GGA-PBE gives a (11-20)-oriented surface of SrZnAlSi₂ in P3m1 (8.3 Å film) a density of states within about 0.2 eV of the Fermi level of 0.564 states/eV per atom.
r2SCAN meta-GGA gives a (10-10)-oriented surface of MoAl₅ in P6₃22 (8.5 Å film) a density of states within about 0.2 eV of the Fermi level of 0.483 states/eV per atom.
DFT-LDA predicts that the (110) surface of RuFeCoSi in F-43m (4.0 Å film) has a density of states within about 0.2 eV of the Fermi level of 0.890 states/eV per atom, a spin polarisation near the Fermi level of -13.30 % and a largest spin moment on one atom of 2.598 μB.
r2SCAN meta-GGA predicts that a (0 1 0)-oriented surface of PdNiGe₂ in Pmc2₁ (18.0 Å film) has a density of states within about 0.2 eV of the Fermi level of 0.403 states/eV per atom.
GGA-PBE predicts that the (100) surface of CaMn2Pb2 in I4/mmm (6.8 Å film) (remark: not the ground state) has a density of states within about 0.2 eV of the Fermi level of 1.123 states/eV per atom, a spin polarisation near the Fermi level of -38.89 % and a largest spin moment on one atom of 3.291 μB.
PBE+D3(BJ) predicts that a 2D sheet of TaSnSe₄ in P2/m (1 layer) has a density of states within about 0.2 eV of the Fermi level of 0.423 states/eV per atom.
GGA-PBEsol predicts that Pt₃Au in C2/c has a density of states within about 0.2 eV of the Fermi level of 1.236 states/eV per atom.
GGA-PBEsol predicts that CoNiGeSi in Pmn2₁ has a density of states within about 0.2 eV of the Fermi level of 0.344 states/eV per atom.
GGA-PBEsol gives a (100)-oriented slab of vanadium(IV) oxide (VO₂) (about 9 Å thick) a density of states within about 0.2 eV of the Fermi level of 0.425 states/eV per atom, a spin polarisation near the Fermi level of 94.33 % and a largest spin moment on one atom of 0.992 μB.
DFT-LDA predicts that Ni₂PI in Cm has a density of states within about 0.2 eV of the Fermi level of 0.670 states/eV per atom and a mean Fermi velocity of 3.613 10⁵ m/s.
GGA-PBEsol predicts that a (1 1 0)-oriented surface of CsCl-type nickel monoaluminide (6.1 Å film) has a density of states within about 0.2 eV of the Fermi level of 0.477 states/eV per atom.
r2SCAN meta-GGA gives a (0 0 1)-oriented surface of ruthenium monoarsenide (RuAs) in Pnma (9.5 Å film) a density of states within about 0.2 eV of the Fermi level of 0.662 states/eV per atom.
GGA-PBEsol predicts that the (110) surface of L10 AuCu in P4/mmm (8.0 Å film) (remark: doubtful) has a density of states within about 0.2 eV of the Fermi level of 0.218 states/eV per atom.
DFT-LDA gives a 2D sheet of VFeBr₆ in R3 (1 layer) (remark: not the ground state) a density of states within about 0.2 eV of the Fermi level of 1.549 states/eV per atom, a spin polarisation near the Fermi level of 9.82 % and a largest spin moment on one atom of 3.452 μB.
GGA-PBEsol predicts that B20 manganese silicide has a density of states within about 0.2 eV of the Fermi level of 0.668 states/eV per atom, a spin polarisation near the Fermi level of -42.77 % and a largest spin moment on one atom of 0.945 μB. In experiments on it, the ordered moment is 0.4 μB (B20, for Mn, approximate, helical ordered state).
GGA-PBEsol gives a (11-20)-oriented surface of CoPd in P-6m2 (6.6 Å film) a density of states within about 0.2 eV of the Fermi level of 1.315 states/eV per atom, a spin polarisation near the Fermi level of -73.17 % and a largest spin moment on one atom of 1.990 μB.